Tl at the Al position (TlAl) in Pt4Pd3Al (C2/m) (1 in 4) was studied in rMS-RPBEl, where its density of electronic states g(E) within roughly 0.4 eV on either side of the Fermi level equals 0.968 states/eV per atom.

Within WC, the PdNiCu2(10-10) surface (R-3m) (6.0 Å film) (remark: doubtful: it includes the strain energy of another functional's geometry) is found to have a surface energy γ of 2.26 J m-2.

Sb at the Te position (SbTe) in a sheet of tungsten telluride (1 in 24) was studied in PBEsol (remark: doubtful), where its substitution energy equals 1.27 eV.

Within PBEsol, P at the S position (PS) (site 5 of 5) in Mg2Pb5S5Se2 (Cm) (1 in 15) is found to have a substitution energy of 2.06 eV.

AuBiOS (Cmme) was studied in r2SCAN+SOC, where its density of electronic states g(E) within roughly 0.4 eV on either side of the Fermi level equals 0.050 states/eV per atom.

Within PET-OMat-S (machine-learned potential), Sr2CoVO6 (Fm-3m) is found to have a longitudinal sound speed in the polycrystalline material of 7.083 km/s, a transverse acoustic velocity vT in polycrystalline form of 4.115 km/s and a Debye temperature ΘD from the average sound velocity of 604.8 K.

Within HSE06, Ag2B2SSe3 (P1) is found to have an E_onset (α = 10 μm⁻¹) of 3.419 eV, a reflectance at 589 nm of 24.01 %, an index of refraction n for 589 nm light of 2.922, an extinction coefficient k at 589 nm of 0.000, an index of refraction n for 193 nm light of 2.291 and an extinction coefficient k at 193 nm of 2.030.

Within MEAM (force field), the FeCo5Ni12(100) surface (Cmmm) (10.4 Å film) is found to have a surface energy γ of 1.98 J m-2.

Within HSE06, Ta at the Cu position (TaCu) in Cu2CdSnTe4 (I-42m) (1 in 8) is found to have a theoretical largest gap near EF of 0.283 eV and a theoretical energy separation between the highest filled and lowest empty states of 0.000 eV.

Within r2SCAN, the PdCuSn2(11-20) surface (P-3m1) (6.1 Å film) is found to have a WF of 4.25 eV.

ZrCrNi4 (F-43m) was studied in rev-vdW-DF2 (remark: not the ground state), where its density of electronic states g(E) within roughly 0.4 eV on either side of the Fermi level equals 1.033 states/eV per atom, its electron spin polarization in an energy window around EF equals 11.82 % and its maximum local spin moment equals 3.247 μ_B.

Ni2P2O7 (C2/m) was studied in r2SCAN+rVV10 (remark: not the ground state), where its maximum local spin moment equals 1.738 μ_B.

Within WC, Ag4SiGeTe6 (Cm) (remark: doubtful: it includes the strain energy of another functional's geometry) is found to have a mixing enthalpy with respect to Imm2 Ag2GeTe3 and Imm2 Ag2SiTe3 of -1.370 meV atom⁻¹.

Within PBEsol, the YBiO4(010) surface (C2/c) (16.6 Å film) is found to have a valence band maximum below the vacuum level of 7.05 eV.

Pd3Te3Se (Cm) was studied in PBEsol, where its E_form equals -0.35 eV atom⁻¹.

Ta at the Y position (TaY) in Y2Al3Si2 (C2/m) (1 in 8) was studied in PBEsol, where its substitution energy equals 1.96 eV.

A neutral O interstitial in SrPO3F (P21/c) (24-atom cell) was studied in HSE06, where its theoretical largest gap near EF equals 6.800 eV and its theoretical energy separation between the highest filled and lowest empty states equals 6.800 eV.

the K2CuNbSe4(010) surface (Fddd) (10.0 Å film) was studied in PBEsol, where its surface energy γ equals 0.24 J m-2.

Within PBEsol, neutral antisite Pd on the Zr sublattice (PdZr) in ZrPdAg (P63/mmc) (36-atom cell) is found to have a density of electronic states g(E) within roughly 0.4 eV on either side of the Fermi level of 0.672 states/eV per atom.

Within r2SCAN, Br substituting for Se (site 2 of 3) in HfSn3S5Se3 (Cm) (1 in 6) is found to have an a of 12.87 angstrom, a length of lattice vector b of 7.656 angstrom, a c-axis lattice parameter of 7.446 angstrom, a mean dopant–neighbour distance over the 3 closest atoms of 2.891 angstrom and a per-atom volume change ΔV/V0 of 0.873 %.

Within HSE06, the sodium nickelate(010) surface (P21/c) (7.5 Å film) is found to have a theoretical bandgap of 0.00 eV.

the pyroxene CaZnGe2O6(001) surface (10.5 Å film) was studied in r2SCAN+SOC, where its EA equals 3.32 eV.

Within SCAN+rVV10, GaSiO3 (P-31m) is found to have a mh* (harmonic average over directions) of 1.108 m₀.

Within TM, Sr2PbB3P3O15 (C2) (remark: doubtful: it includes the strain energy of another functional's geometry) is found to have an E_form of -2.56 eV atom⁻¹.